Calculated properties

Calculations on TaTl3Po4 in I-43m with hybrid DFT (HSE06) yield a theoretical band gap of 1.55 eV.